Computed values

Formula	Symmetry	System	Theory	Cell volume per atom [Å3/atom]
LuFe0.75Ni0.25O3	Pnma, no. 62	statistically disordered mixed crystal	r2SCAN+U	10.8